Calculated properties

Compound & System & Functional & Remark & Shortest Ga-Se distance (Ga with 4 neighbors) [Å] & Longest Ga-Se distance (Ga with 4 neighbors) [Å] & Shortest Ga-Se distance (Ga with 6 neighbors) [Å] & Longest Ga-Se distance (Ga with 6 neighbors) [Å] \\
\hline
single layer of Ga$_2$Se$_3$ adopting an α-In$_2$Se$_3$-type lattice & relaxed from a polar start, fourfold metal below and sixfold above & r²SCAN+rVV10 & not checked against measurements & 2.32 & 2.46 & 2.50 & 2.70 \\